First-principles data

chromium vanadium oxide (CrVO3) in R-3; r2SCAN+U+rVV10; enthalpy of formation -2.46 eV per atom